Computed values

HSE06 ΔSCF on r²SCAN geometries run on cubic Y2O3 in Ia-3, O–O defect pair (O_i–O_i), charge -2, atom: Y with 7 O at 2.16 to 2.48 Å, 2.2 Å from the defect (remark: such values missed their lab check, which had only other elements) finished: core-level Y 3d binding-energy shift (relative to the same site in the perfect crystal) = -0.96 eV, core-level Y 3d binding-energy shift (relative to the mean over Y's sites in the perfect crystal) = -0.99 eV